TiPuRbCl6 (C2/c, monoclinic) by r2SCAN+U+rVV10 => valence band effective density of states Nv at 300 K 6e+20 cm⁻³, VB1–VB2 splitting in the spin channel of the VBM 0.00 eV